gillespite (BaFeO10Si4); r²SCAN; elastic constant C44: 19.0 GPa; elastic constant C66: 46.1 GPa
Be (space group P63/mmc); r²SCAN; elastic constant C44: 175 GPa; elastic constant C66: 149 GPa; vs lab value: C44 154.9 GPa (hcp, single crystal, 298 K, adiabatic), C66 132.8 GPa (hexagonal, single crystal, 298 K)